Task: estimate the GW (G₀W₀@PBE) result for ScB3N4 (No. 156).
Answer: calculated E_gap 2.78 eV

Q: What does GGA-PBE give for TaSiCSn (No. 25) (at p = 10 GPa)?
A: The cell length a is 2.928 Å, the b lattice parameter is 2.975 Å, the unit cell dimension c is 7.281 Å, the density is 8.894 g/cm3 and the mean nearest-neighbor separation is 2.111 Å.

Task: estimate the SevenNet-0 (machine-learned potential) result for HfSiC2 (No. 156).
Answer: single-crystal elastic constant C44 37.21 GPa and Voigt-Reuss-Hill Poisson ratio ν_VRH 0.363

Task: estimate the r2SCAN+rVV10 result for MoWSe2Te2 (No. 187) (+2.4% (0001) biaxial strain) (remark: doubtful: the gap is so narrow that the bands may be inverted).
Answer: electron band mass 0.63 m₀

Task: estimate the WC result for Mg3Na2Te4 (No. 215).
Answer: harmonic mean of the directional hole effective masses 0.501 m₀

Q: What does GGA-PBE give for anatase-type ZrO2 (I41/amd)?
A: The ΔH_f is -3.40 eV atom⁻¹.
In experiments on ZrO2 (phase not stated), the formation enthalpy is -258.2 kcal/mol (298 K).

Task: estimate the GGA-PBE result for HfZrRe2Si2 (Pm).
Answer: mean atomic volume 16.0 Å³ per atom

Q: What does GGA-PBEsol give for Al2LuYO6 (No. 164) (-1.2% (0001) biaxial strain)?
A: The mean atomic volume is 11.2 Å³ per atom.

Q: What does MEAM (force field) give for iridium (No. 227)?
A: The energy relative to fcc is 1201 meV atom⁻¹.

Q: What does DFT-LDA give for Ag2RbCsF6 (No. 97) (remark: doubtful)?
A: The mean atomic volume is 15.7 Å³ per atom.

Q: What does WC give for cubic LaAlO3 (Pm-3m) (+3% uniaxial strain along [110])?
A: The harmonic mean of the directional hole effective masses is 0.930 m₀.

Task: estimate the PBEsol+D3 result for Zn3Ba2As2O2 (No. 139) (+3% (100) biaxial strain).
Answer: E_strained − E_unstrained 13.77 meV atom⁻¹ and average of the two in-plane principal stresses (tension taken as positive) 3.744 GPa

Q: What does GGA-PBEsol give for ordered Ta0.5Nb0.5C (No. 123) (uniaxial ε_[110] = +1.5%, ε_⊥ = 0) (remark: without LO-TO splitting)?
A: The maximum zone-center phonon frequency (no LO-TO splitting) is 614 cm⁻¹.

Task: estimate the GGA-PBE result for TaFeN2 (No. 187).
Answer: electronic DOS in a window of about ±0.2 eV centered on the Fermi energy 0.333 states/eV per atom, mean carrier speed at the Fermi energy 1.881 10⁵ m/s, spin polarisation near the Fermi level 45.54 % and max. atomic spin moment m_s 3.024 μB

Q: What does DFT-LDA give for AlTiGeN (P-6m2) (at 1.5 GPa)?
A: The calculated E_gap is 0.00 eV.

Task: estimate the r2SCAN meta-GGA result for L21 MnCo2Ti (remark: doubtful).
Answer: single-crystal elastic constant C12 119.0 GPa, single-crystal elastic constant C44 119.9 GPa, max. atomic spin moment m_s 3.418 μB, Voigt-Reuss-Hill Poisson ratio ν_VRH 0.257, v_L (polycrystal) 6.326 km s⁻¹ and S-wave velocity of the polycrystalline material 3.620 km s⁻¹

Task: estimate the Stillinger-Weber (force field) result for ordered ZnSe0.5Te0.5 (No. 160) (ε_[0001] = +3%, uniaxial).
Answer: mean atomic volume 26.0 Å³ per atom

Task: estimate the PET-OMAD-S (machine-learned potential) result for ordered Ge0.1Si0.9 (No. 160) (uniaxial ε_[0001] = +1.6%, ε_⊥ = 0).
Answer: E_strained − E_unstrained 2.684 meV atom⁻¹ and uniaxial tensile stress (negative in compression) 2.621 GPa

Task: estimate the GGA-PBE result for ordered Cd0.25Zn0.75S (No. 38).
Answer: mean atomic volume 21.5 Å³ per atom

Q: What does AM05 give for titania(B) (No. 12)?
A: The electron band mass is 1.96 m₀.
Measurements on TiO2 (anatase, I41/amd) find an electron mass of 1 m_e (approximate).

Q: What does GGA-PBEsol give for ordered In0.5Ga1.5O3 (No. 148) (ordered, space group R-3, 12% unlike pairs)?
A: The energy difference ΔE with respect to the R3 ordered configuration is 2.415 meV atom⁻¹.

Task: estimate the GGA-PBEsol result for SnGeCS (No. 160) (at p = 4 GPa).
Answer: mean atomic volume 17.9 Å³ per atom

Q: What does GGA-PBEsol give for an atomically thin sheet of gallium(III) nitride?
A: The calculated E_gap is 2.17 eV.

Task: estimate the GW (G₀W₀@PBEsol) result for AlBP2 (No. 115).
Answer: calculated E_gap 1.36 eV